Simulation summary

At the r2SCAN+rVV10 on rescaled r2SCAN geometries level, P bound to the Ni vacancy in nickel monosilicide [Pnma] (remark: not checked against measurements; the lowest interstitial has a host atom off its site, which may take a high barrier to reach; in the undisturbed crystal it would dissolve less, bind to vacancies much more strongly and perhaps move faster) shows a log₁₀ c_v for 50% P trapping at 100 °C (c_v in vacancies per host atom) of -27.4, a log₁₀ c_v for 50% P trapping at 400 °C (c_v in vacancies per host atom) of -15.3 and a log₁₀ c_v for 50% P trapping at 800 °C (c_v in vacancies per host atom) of -9.6.